Calculated properties

harmonic transition-state theory on optB88-vdW//rev-vdW-DF2 gives AlH2Cp(ads) → AlH2(ads) + C5H5(ads) on Al/Ru-terminated RuAl (110) (remark: the same calculation in rev-vdW-DF2 missed its lab check on barriers; an adsorbate's ring lies on the surface, and has nearly left its metal; only an estimate, as no saddle converged; further bonds break past the saddle) a log10(k_f/s⁻¹) at 200 °C of 6.2, a log10(k_f/s⁻¹) at 300 °C of 7.6 and a log10(k_f/s⁻¹) at 400 °C of 8.6.
harmonic transition-state theory on RPBE//rev-vdW-DF2 gives Mo(C6H6)2* → Mo(C6H6)* + C6H6* on NH-precovered Mo(110) (9.1 NH/nm²) (1.75 nm² of surface per periodic cell) (remark: the layer rearranges into a higher form than its reference, and a lower one may exist; the layer has a lower arrangement that the search missed; the barrier may be too high, as the path starts above the reactants' lowest state; the saddle has no imaginary mode on a rigid slab; DFT didn't follow the whole path; may be too fast, as any rise to the separated fragments isn't counted; the reactant is unbound in this method, so this means little) a log10(k_f/s⁻¹) at 200 °C of -1.4, a log10(k_f/s⁻¹) at 300 °C of 1.0 and a log10(k_f/s⁻¹) at 400 °C of 2.6.